DFT results

crystal  space group  case  functional  remark  density of states within about 0.4 eV of the Fermi level [states/eV per atom]
Ba2CuHgO4  P4/mmm  neutral native mercury interstitial, cell size N_atoms = 32  DFT-PBEsol  -  0.105
NbS7SeW3  P3m1  antimony at the sulfur position (site 5 of 7), with 4.76% antimony  DFT (LDA)  -  0.329
Cu2FN  P-4m2  -  DFT-PBEsol  doubtful: the average over energy may be far from the value at the Fermi level itself, and can even change the other way  0.369
Al2InN2P  P3m1  neutral phosphorus antisite on the nitrogen site (next to 1 Al), cell size N_atoms = 24  DFT-PBEsol  -  0.072